Compound & Space group & Method & Result \\
\hline
ZnBeS2 & P-4m2 & r2SCAN meta-GGA & cell volume per atom 16.9 Å³/atom \\
ZrTi2NiIr2Al3 & Amm2 & r2SCAN meta-GGA & interband part of Im ε(ω) at a photon energy of 3 eV 21; interband part of Im ε(ω) at a photon energy of 5 eV 10 \\
YRhZn11 & C2/m & r2SCAN meta-GGA & electronic density of states at the Fermi level N(EF) 0.32 per eV per atom \\
Li6NiCo(CO3)2(PO4)2 & Pm & HSE06 hybrid DFT & max abs(m) in Co atomic spheres 2.60 μB; max abs(m) in Ni atomic spheres 1.72 μB \\
TlNbOCl4 & C2 & r2SCAN+rVV10 & in-plane electron mass 0.91 mₑ; conduction-band density-of-states effective mass 3.7 mₑ; NC (300 K) 1.8e+20 cm^-3; splitting between the lowest and second-lowest conduction bands 1.90 eV; valence-band hole effective mass 0.83 mₑ; in-plane mh* 0.62 mₑ \\
V4CrCo & P4/mmm & r2SCAN meta-GGA & interband part of Im ε(ω) at a photon energy of 3 eV 26; interband part of Im ε(ω) at a photon energy of 5 eV 9.7 \\
Sc2InPuO8 & Cmmm & r2SCAN+U & net magnetic moment μ 0.00 μ_B/atom \\
Mg6Rh5Ir & Immm & r2SCAN meta-GGA & dNN(Mg–Rh) 2.67 Å; dNN(Mg–Ir) 2.68 Å \\